the solution-phase reaction CH3C(O)OOH + Ge(OH)(GeH3)(SiH3)2 → CH3COOH + Ge(OH)(SiH3)2(OGeH3) (solvent: water) (undissociated molecules at 1 mol/L in pure water, no explicit solvent) was studied in ωB97M-V/C-PCM//B3LYP-D4 (remark: checked against only a few measurements), where its reaction free energy at 25 °C equals -359.2 kJ/mol.

Within HSE, interstitial Si in alpha-quartz SiO2 (P3221) (in its lowest form at each charge) (remark: a doubtful state; depends on the cell's size; not checked against measurements) is found to have an ε(+4/+2) − E_VBM at ΔV/V = -1.5% (hydrostatic) of 2.163 eV, an ε(+4/+2) − E_VBM at ΔV/V = +1.5% (hydrostatic) of 2.123 eV, a defect level E(+4/+2) − Ev, (001) biaxial strain of -2% of 2.212 eV, an ε(+4/+2) − E_VBM for the lowest-energy orientation under [100] uniaxial stress at -1% strain of 2.148 eV and an ε(+4/+2) − E_VBM for the lowest-energy orientation under [100] uniaxial stress at +1% strain of 2.094 eV.

one Pd adatom on unsupported graphene with a four-atom hole (a C and its three first neighbours) whose 6 dangling bonds are each passivated by one H was studied in r2SCAN+rVV10 (remark: not checked against measurements; leaving the opening costs more), where its ΔE‡ for passage through the sheet, relative to the landing site equals 0.48 eV.

gaseous BMe(NH2) (name: amido(methyl)boron) was studied in CCSD(T)//ωB97X-D3(BJ) (remark: not checked against measurements), where its vertical ionization energy equals 7.45 eV and its adiabatic ionisation energy equals 6.13 eV.

P21/c ZrO2 with 6.25% of the cations replaced by Ni, charge-balanced by O vacancies at 3.12% site concentration (stress-free, one quasi-random Zr30Ni2O62 cell) was studied in r2SCAN+rVV10 (remark: not checked against measurements), where its calculated electronic band gap (counting any defect levels) equals 2.20 eV.

Within r2SCAN + Landauer transport, chlorine at the Σ3 (111) coherent twin boundary with a [1-10] tilt axis in fcc copper (substituting for Cu, 1.51 solute atoms per nm²) (remark: this method missed its lab check on pure metals' clean boundaries; the solute hardly binds there; the solute's site lies off the boundary plane; may not be converged) is found to have a ΔRA relative to the clean boundary of 0.232 fΩ m², an AR of 0.258 fΩ m², a 1 − T̄ (T̄ = mean electron transmission probability) of 22.3 % and a ballistic Landauer conductance per unit area of 0.8666 ×10¹⁵ S/m².

Within CCSD(T)//ωB97X-D3(BJ), the gas-phase electron-impact reaction e + Mg(O2CH) → Mg + O2CH⁺ + 2e with rearrangement of the cation (remark: not checked against measurements) is found to have a thermodynamic threshold (T = 0 K) of 11.26 eV.

Within B2GP-PLYP-D3(BJ)//ωB97X-D3(BJ), the electron-attachment-induced cleavage of vapor-phase RuO2I2 into neutral RuO2I and the atomic iodine anion (remark: not checked against measurements) is found to have a thermodynamic threshold (T = 0 K) of -1.03 eV.

P21/c HfO2 with 6.25% of the cations replaced by La and 6.25% by Ta (stress-free, one quasi-random Hf28La2Ta2O64 cell) was studied in r2SCAN+rVV10 (remark: not checked against measurements), where its bulk modulus K (VRH) equals 162 GPa and its modulus of rigidity (Hill average) equals 92 GPa.

Within HSE06-D3(BJ) on r2SCAN+rVV10 geometries, 3-layer WS2 with AbA BcB CaC stacking (sites lettered from the bottom, anions in capitals) (remark: not checked against measurements) is found to have a dipole potential step (upper vacuum relative to lower vacuum) of -97.0 mV and a 2D sheet polarization normal to the plane (positive toward the top) of -0.859 pC/m.

C6H6 adsorbed on Mo(111) was studied in rev-vdW-DF2, where its shortest adsorbate-to-substrate C–Mo bond distance equals 2.32 Å and its maximum C-C bond length within the adsorbate equals 1.47 Å.

Within HSE06-D3//r2SCAN+rVV10, aniline adsorbed on chlorinated rutile TiO2(110), with 2.6 terminal Cl and 2.6 bridging Cl per nm² (coverage 0.87 per nm², intact) (remark: not checked against measurements; depends on the slab's thickness) is found to have an adsorption energy E_ads (negative = exothermic) of -1.88 eV.

Within HSE06 on r2SCAN+rVV10 geometries, Ca-doped polar orthorhombic HfO2 (Pca2₁) with Ca on 3.12% of cation sites and charge-compensating vacancies on 1.56% of O sites (clamped to the polar phase's (001) plane at -3% biaxial strain, in its own lowest orientation, one quasi-random Hf31CaO63 cell) (remark: not checked against measurements) is found to have a shift of the highest occupied level from its position in the polar Pca2_1 film, using anion alignment of -0.10 eV and a conduction band minimum relative to that of the polar Pca21 film (aligned at the anions) of -0.09 eV.

one added water molecule (whole or as two hydroxyls) in amorphous In-Zn oxide (In:Zn = 1:3) (at a site beside a void where it rests at charge 0 as two hydroxyls, with O bonded to Zn at 1.96 Å, Zn at 2.08 Å, Zn at 2.48 Å, and O bonded to Zn at 2.07 Å, In at 2.16 Å, Zn at 2.37 Å, Fermi level at the conduction band minimum, against water vapour) was studied in HSE (remark: a learned potential made the glass; not checked against measurements, and a related check on crystals missed; without dispersion; one site in one model), where its ΔEf (charge 0) equals -0.76 eV.

the gas-phase dissociation Ge(OH)(OiPr) → Ge(OiPr) + OH was studied in ωB97M-V//ωB97X-D3(BJ) (remark: not checked against measurements), where its BDE at 0 K equals 4.50 eV.

Within B2GP-PLYP-D3(BJ)//ωB97X-D3(BJ), the gas-phase dissociation BEt2Cl → BEtCl + C2H5 (remark: not checked against measurements) is found to have a BDE at 0 K of 4.23 eV.

A Ga atom (neighbours O at 1.86, 1.91 and 1.97 Å; H at 1.54 Å; nearest metal In at 3.15 Å; 1.54 Å from the defect) at interstitial H (charge -1; as H on metal; nearest metals Ga at 1.5 Å, Ga at 3.0 Å, In at 3.0 Å, Ga at 3.1 Å and Ga at 3.2 Å) in amorphous In-Ga oxide (In:Ga = 3:1) was studied in HSE06 on r2SCAN geometries (remark: such values missed their lab check; a learned potential made the glass; usually not the lowest form at this charge), where its C_Q(⁷¹Ga) equals 30.9 MHz and its EFG asymmetry parameter η equals 0.83.

Within r2SCAN+rVV10, CaTiO3 perovskite ((110) film clamped to the lattice of SrRuO3, space group Pna21, pseudocubic axes a ≤ b) (remark: not checked against measurements; the cell is polar, so this may be a frozen ferroelectric's response) is found to have an ionic polarisation (point-charge model, formal valences) of 17.1 μC cm⁻².

Within RPBE on rescaled r2SCAN geometries, B at a vacancy trap on the Rh sublattice of rhodium silicide (RhSi) (Pnma) (remark: not checked against measurements) is found to have a log10 of the vacancy concentration per host atom required to trap 50% of the B at 100 °C of -7.9, a log10 of the vacancy concentration per host atom required to trap 50% of the B at 400 °C of -4.7 and a log10 of the vacancy concentration per host atom required to trap 50% of the B at 800 °C of -3.1.

An O atom (bonded to 1 In and 2 Ga; 3.16 Å from the defect) at an O vacancy (charge 0; the missing O was bonded to 2 In and 1 Ga; nearest metals In at 1.8 Å, In at 2.3 Å, Ga at 3.0 Å, Ga at 3.1 Å and Ga at 3.3 Å) in amorphous In-Ga oxide (In:Ga = 1:1) was studied in r²SCAN (remark: not checked against measurements; a learned potential made the glass; with the core hole its sign may differ), where its initial-state O 1s binding energy relative to the average for oxygen in the defect-free film equals 0.43 eV and its initial-state O 1s core-level binding energy shift relative to the same atom in the defect-free structure equals -0.10 eV.

Within CCSD(T)//ωB97X-D3(BJ), gaseous HfCl2(OEt) (name: dichloro(ethoxo)hafnium) (remark: not checked against measurements) is found to have a vertical ionization energy of 7.29 eV, an adiabatic ionisation energy of 7.05 eV, a vertical electron affinity (VEA) of 1.01 eV, an AEA of 1.07 eV and an anion VDE of 1.14 eV.

Within r²SCAN, a Ga atom (bonded to 4 O; 3.25 Å from the defect) at interstitial H (charge -1; as H on metal; nearest metals In at 1.8 Å, Ga at 2.7 Å, Zn at 2.9 Å, Ga at 2.9 Å and In at 2.9 Å) in melt-quenched amorphous InGaZnO4 (quench rate 3 K/ps) (remark: not checked against measurements; a learned potential made the glass; usually not the lowest form at this charge; includes a lasting rearrangement of the glass; without the cell's charged background, about 0.2 eV higher per unit of positive charge; with the core hole its sign may differ) is found to have an initial-state Ga 1s binding energy relative to the average for gallium in the defect-free film of 0.29 eV and an initial-state Ga 1s core-level binding energy shift relative to the same atom in the defect-free structure of 0.00 eV.

Within ωB97M-V//PBE0-D3(BJ), the gas-phase reaction AlF2Cl → AlFCl + F (remark: not checked against measurements) is found to have a reaction enthalpy for bond cleavage at 298 K of 643.4 kJ/mol, a reaction free energy at 298 K and 1 bar of 601 kJ/mol, a reaction free energy at 500 K and 1 bar of 571 kJ/mol and a reaction free energy at 700 K and 1 bar of 542 kJ/mol.

Within transition-state theory on rev-vdW-DF2//r2SCAN+rVV10, the reaction N-H* + HfCp(OMe)3 → N-Hf(C5H5)(OMe)2* + MeOH (HfCp(OMe)3 = (cyclopentadienyl)trimethoxohafnium) on AlN(0001), with NH2 on three in four of the top Al atoms and NH3 on the rest (1.00 nm² cell, gas at 10 Pa) (remark: this method missed its lab check on sticking probabilities; a lower path may exist; the polar slab has an unscreened field) is found to have an Arrhenius Ea of the reaction from the adsorbed state at 250 °C of 1.32 eV, a log10 k_fwd (k_fwd in s⁻¹, adsorbed reactant) at 250 °C of -1.6, a decadic logarithm of the reverse reaction rate constant, k in s⁻¹, at 250 °C of 6.7 and a log10 of the reaction probability per impingement at T = 250 °C of -16.9.